Simulation summary

[PBEsol ΔSCF on r2SCAN+rVV10 geometries] β-Si3N4(0001) (6.0 NH2/nm², 6.0 NH/nm²), N atom (in C8H21N3Ta; bonded to 2 H and Ta) of the adsorbed product of the step N-Ta(NtBu)(NEt2)2* + NH3 → N-Ta(NtBu)(NH2)(NEt2)* + HNEt2 (earlier: Ta(NtBu)(NEt2)3 binds at N-H and loses NEt2 as HNEt2), surface coverage 0.67 nm⁻² (remark: its lab check passed, but had no case like this; the product may have lower forms): N 1s core ionization energy (relative to the vacuum level of the surface with no adsorbate, calibrated using one experimental peak) = 402.54 eV, N 1s chemical shift referenced to the substrate's own N 1s line = 1.99 eV
[r2SCAN ΔSCF on HSE06 geometries] bilayer model 2 of a-SiO2 on top of a-InGaZnO4, added N atom (bonded to 1 Ga at 1.90 Å, 1 Zn at 1.92 Å and 2 In at 2.07 to 2.36 Å; 1.6 Å into the amorphous InGaZnO4 from the interface) at an O vacancy with 2 N in place of 2 O beside it (charge 0; 2.6 Å into the amorphous InGaZnO4 from the interface) in a stack (remark: atoms' shifts narrowly missed their lab check; one small model of the interface; includes a wider rearrangement of the stack; atoms move off their sites): N 1s BE vs. amorphous InGaZnO4 VBM (calibrated to one measured line) = 394.68 eV
[r2SCAN ΔSCF on r2SCAN+rVV10 geometries] clean C54-TiSi2(001) slab, N atom (in C6H18N3Ti; bonded to 2 C and Ti) of reacted TiCp(NMe2)3 (split into C6H18N3Ti (on Si and Ti) and C5H5 (on Ti)), surface coverage 0.64 nm⁻² (remark: its lab check passed, but had no case like this; the thin slab distorts; the surface is metastable, as it has a lower form; other products may be lower; a charge-transfer final state, so the main line may lie higher): N 1s core-level binding energy relative to EF (calibrated against one experimental peak) = 397.88 eV
[r2SCAN ΔSCF on r2SCAN+rVV10 geometries] Si(100)-(2×1), with one OH and one H on each dimer, and every OH on the same side of the row, N atom (in a molecule with no bond to the surface; bonded to C and N; accepting an H bond from O) of intact adsorbed 1,2,4-triazole, coverage 0.85 per nm² (remark: the surface is metastable, as it has a lower form): N 1s core ionization energy (relative to the vacuum level of the surface with no adsorbate, calibrated using one experimental peak) = 404.65 eV
[r2SCAN ΔSCF on r2SCAN+rVV10 geometries] fully NH-covered TiN(111), with NH on the N sites that continue the bulk lattice, surface N atom (bonded to H and 3 Ti, and to Zn of the adsorbate; 0.1 Å above the adsorbate-free surface's top heavy atom; one of 2 alike) beside the adsorbed product of the step N-H* + ZnEt2 → N-ZnEt* + C2H6, surface coverage 1.08 nm⁻² (remark: its lab check passed, but had no case like this; an idealized termination; the product may have lower forms): N 1s core-level binding energy relative to EF (calibrated against one experimental peak) = 396.88 eV, N 1s chemical shift referenced to the substrate's own N 1s line = -0.34 eV, initial-state part of BE(N 1s) − BE(substrate N 1s) = -0.82 eV, N 1s core-level shift from the substrate line (final-state part only) = 0.48 eV
[r2SCAN ΔSCF] TaN(001)/m-HfO2(001)/TaN(001) MIM structure, N atom (bonded to 1 Al at 1.86 Å and 3 Ta at 2.11 to 2.34 Å; bonded to the added Al; in the electrode's outer plane) at Al on Ta's site (0.3 Å outside the electrode's outer plane) in a stack (remark: atoms' shifts narrowly missed their lab check; one small model of the interface; the stack has a lower, rebuilt form; includes a wider rearrangement of the stack): Fermi-level-referenced N 1s binding energy (calibrated with one measured line) = 396.64 eV, N 1s core-level shift (CLS) referenced to the mean binding energy within the electrode in the absence of the defect = -1.07 eV
[HSE06 ΔSCF on r2SCAN+rVV10 geometries] hydroxylated hexagonal La2O3(0001) (10.0 OH/nm²), N atom (in C12H29N3Ta; bonded to C and Ta; accepting an H bond from O) of the adsorbed product of the step O-H* + Ta(NtBu)(NEt2)3 → O-Ta(NtBu)(NEt2)2* + HNEt2, surface coverage 0.83 nm⁻² (remark: its lab check passed, but had no case like this; one of several forms of this termination; the surface is metastable, as it has a lower form; the product may have lower forms; a little less sure, as it converged slowly): N 1s core ionization energy (relative to the vacuum level of the surface with no adsorbate, calibrated using one experimental peak) = 399.74 eV
[PBEsol ΔSCF on r2SCAN+rVV10 geometries] am-HfO2 with a surface OH concentration of 6.7 per nm², N atom (bonded to 2 C and Mo, and to Hf of the surface) of intact adsorbed Mo(NMe2)4, surface coverage 0.84 nm⁻² (remark: its lab check passed, but had no case like this; one small patch, and a learned potential made the glass; a lower magnetic state wasn't used; at best metastable, as a reacted form is lower): N 1s core ionization energy (relative to the vacuum level of the surface with no adsorbate, calibrated using one experimental peak) = 402.36 eV
[HSE06 ΔSCF] amorphous InGaZn4O7 capped with amorphous Al2O3, added N atom (bonded to 2 Al at 1.84 to 1.94 Å, 1 Ga at 1.97 Å and 1 Zn at 2.00 Å; 1.2 Å into the amorphous Al2O3 from the interface) at an O vacancy with 2 N in place of 2 O beside it (charge +3; spin moment 1 μB; 1.3 Å into the amorphous Al2O3 from the interface) in a stack (remark: atoms' shifts narrowly missed their lab check; one small model of the interface; the mean of any spin-split line; includes a wider rearrangement of the stack; atoms move off their sites): core-level N 1s binding energy (on a scale that puts the mean O 1s line of the amorphous Al2O3 at 531 eV, calibrated to one measured line of each element) = 397.61 eV
[HSE06 ΔSCF on r2SCAN+rVV10 geometries] uncovered (100) face of Si0.5Ge0.5, reconstructed into asymmetric dimers with primitive (2×2) periodicity, N atom (bonded to 2 H and C, and to Si of the surface) of intact adsorbed aniline, surface coverage 0.82 nm⁻² (remark: one random arrangement of the alloy): N 1s core ionization energy (relative to the vacuum level of the surface with no adsorbate, calibrated using one experimental peak) = 406.38 eV
[PBEsol ΔSCF on r2SCAN+rVV10 geometries] bare NiSi(010), in the setting Pnma, whose b is the shortest axis, N atom (bonded to 2 C and W, and to Si of the surface; one of 2 alike) of intact adsorbed W(NtBu)2(NMe2)2, coverage 0.44 per nm² (remark: its lab check passed, but had no case like this; the thin slab distorts; the surface is metastable, as it has a lower form; partly dissociated, with a bond stretched by over 18%): N 1s core-level binding energy relative to EF (calibrated against one experimental peak) = 399.32 eV
[RPBE ΔSCF on r2SCAN+rVV10 geometries] bare CoSi2(111), ending in a Si-Co-Si trilayer, N atom (bonded to 2 C and Al, and to Si of the surface; one of 2 alike) of intact adsorbed Al(NMe2)3, coverage 0.91 per nm² (remark: its lab check passed, but had no case like this): N 1s core-level binding energy relative to EF (calibrated against one experimental peak) = 399.00 eV
[r2SCAN ΔSCF on r2SCAN+rVV10 geometries] α-cristobalite SiO2(101) with 4.9 Q³ silanols/nm², N atom (in C2H7GaN; bonded to 2 H and Ga; accepting an H bond from O) of the adsorbed product of the step O-GaEt2* + NH3 → O-GaEt(NH2)* + C2H6 (earlier: GaEt3 binds at O-H and loses Et as C2H6), surface coverage 0.61 nm⁻² (remark: its lab check passed, but had no case like this; the product may have lower forms): N 1s core ionization energy (relative to the vacuum level of the surface with no adsorbate, calibrated using one experimental peak) = 404.37 eV
[PBEsol ΔSCF on r2SCAN+rVV10 geometries] Ru(0001) with 1 ML of H in fcc sites, N atom (in C16H40N4Ta, which has no bond to the surface; bonded to C and Ta) of reacted Ta(NtBu)(NEt2)3 (turned into C16H40N4Ta (with H from the slab, with no bond to the surface)), surface coverage 0.63 nm⁻² (remark: its lab check passed, but had no case like this; other products may be lower; the hole is probably overscreened in this small cell; a charge-transfer final state, so the main line may lie higher): N 1s core-level binding energy relative to EF (calibrated against one experimental peak) = 398.08 eV
[PBEsol ΔSCF on r2SCAN+rVV10 geometries] hydroxylated anatase TiO2(001) slab with 4.7 terminally bound OH per nm² of surface, N atom (bonded to 3 Si, and to Ti of the surface) of intact adsorbed trisilylamine, surface coverage 0.78 nm⁻² (remark: its lab check passed, but had no case like this; the real surface's full reconstruction is left out): N 1s core ionization energy (relative to the vacuum level of the surface with no adsorbate, calibrated using one experimental peak) = 403.19 eV
[RPBE ΔSCF on r2SCAN+rVV10 geometries] bare Cu(111) surface, N atom (bonded to 2 H and C, and to Cu of the surface) of intact adsorbed (3-aminopropyl)triethoxysilane, surface coverage 0.67 nm⁻² (remark: its lab check passed, but had no case like this): N 1s core-level binding energy relative to EF (calibrated against one experimental peak) = 399.73 eV